| crystal | space group | case | functional | remark | work function φ [eV] |
|---|---|---|---|---|---|
| Pd2RuSc3 | P4/mmm | (101) facet, 9.2-Å-thick slab | r2SCAN+rVV10 | - | 3.7 |
| LiCrSe2 | - | (11-20) film, about 7 Å thick ({110} on the underlying cubic axes), with K for the outermost Li | HSEsol | doubtful: this k-mesh is coarse for a metal | 3.2 |
| B2Co2Nb | Cmc21 | (010) facet, 4.7-Å-thick slab | PBEsol | - | 4.6 |
| NbV5W4 | P4/mmm | (110) facet, 6.5-Å-thick slab | HSE06 | - | 5.0 |
| AgAuHf | P4/nmm | (100) facet, 8.6-Å-thick slab | r2SCAN | - | 3.7 |
| Bi2Mg6Rh | P-62m | (10-10) facet, 7.0-Å-thick slab | r2SCAN+SOC | - | 3.7 |
| Ga2NiSc | Cmcm | (010) facet, 18.9-Å-thick slab | PBEsol | - | 3.5 |
| AgAuSn | F-43m | (110) facet, 9.0-Å-thick slab | PBEsol | - | 4.5 |
| Sc2Pd3Sn2 | R3m | (11-20) surface, 6.8 Å film | r2SCAN | - | 4.0 |
| BaCoSi2 | Pmmn | (100) surface, 9.7 Å film | vdW-DF3-opt1 | - | 3.2 |
| FeGeRuTi | F-43m | (110) facet, 4.2-Å-thick slab | r2SCAN+rVV10 | doubtful | 4.2 |
| As2Ba6Pt | C2/m | (010) facet, 6.9-Å-thick slab | rMS-RPBEl | - | 2.0 |